Computed values

InGaS3 (P61), at 3 GPa; GGA-PBEsol; volume: 21.5 A^3/atom
Ca3YNP2 (Immm), +0.75% uniaxial strain along [001]; GW (G₀W₀@HSE06); computed energy band gap: 1.71 eV
Al2SiO5 (Pnnm), at 16 GPa; r²SCAN; hole conductivity effective mass (directional harmonic mean): 3.379 m_0; median energy of optical transitions: 14.74 eV
Hf3FeRh2 (P4/mmm), -1.2% biaxial strain in the (001) plane; MACE-MPA-0 (machine-learned potential); volume: 16.6 A^3/atom